At the r2SCAN+SOC level, the (110) surface of HfTa4C5 (I4/m) (10.0 Å film) shows a surface energy per unit area of 2.70 J/m^2.
At the HSE06 level, the (100) orthorhombic magnesium tin nitride surface (8.9 Å film) shows a surface energy per unit area of 1.75 J/m^2.
According to PBEsol, the (010) Pd5Au2Zn2 surface (C2/m, No. 12) (4.0 Å film) has a surface energy per unit area of 1.65 J/m^2.
According to MS1, the (010) B3PAsSb surface (Cm, No. 8) (3.4 Å film) (remark: doubtful: it includes the strain energy of another functional's geometry) has a surface energy per unit area of 1.05 J/m^2.
According to SevenNet-l3i5 (machine-learned potential), the (101) CoNi4Si10 surface (I4/m, No. 87) (9.1 Å film) has a surface energy per unit area of 1.18 J/m^2.
At the LDA level, the (110) Zr2FeIn surface (P4/mmm, No. 123) (6.7 Å film) (remark: doubtful: it includes the strain energy of another functional's geometry) shows a surface energy per unit area of 1.74 J/m^2.
According to PET-OMat-S (machine-learned potential), the (001) surface of Hf4S (P2/c) (11.4 Å film) has a surface energy per unit area of 1.73 J/m^2.
According to BEEF-vdW, the (100) Ti5WZn2 surface (I4/mmm, No. 139) (6.8 Å film) (remark: doubtful: it includes the strain energy of another functional's geometry) has a surface energy per unit area of 1.97 J/m^2.